| Formula | Space group | System | Theory | Result |
|---|---|---|---|---|
| Y3RhZn2 | No. 65 | - | r²SCAN | Drude plasma frequency 3.4 eV; rms Fermi velocity 0.42 ×10⁶ m/s; sum of the spin-up and spin-down DOS at the Fermi energy 0.54 per eV per atom; λ 0.39; transport electron-phonon coupling constant 0.41; energy below which phonons contribute 50% of the transport coupling constant λ_tr 11 meV |
| K2PaSe3 | C2/m | at 600 K | r2SCAN+rVV10 | cubic-to-harmonic force ratio in percent at classical thermal displacements 30; % of heat-carrying phonon scattering from 4ph processes 16; Wigner coherence term as a percentage of total κ_L 18 |
| Ba2OsH6 | No. 225 | - | r²SCAN | rms vibrational amplitude of barium along a single axis at T = 0 K 0.039 Å; rms vibrational amplitude of osmium along a single axis at T = 0 K 0.033 Å; rms vibrational amplitude of hydrogen along a single axis at T = 0 K 0.142 Å |
| SmNiGa2 | No. 65 | - | r²SCAN | rms vibrational amplitude of samarium along a single axis at T = 0 K 0.036 Å; rms vibrational amplitude of nickel along a single axis at T = 0 K 0.043 Å; rms vibrational amplitude of gallium along a single axis at T = 0 K 0.043 Å |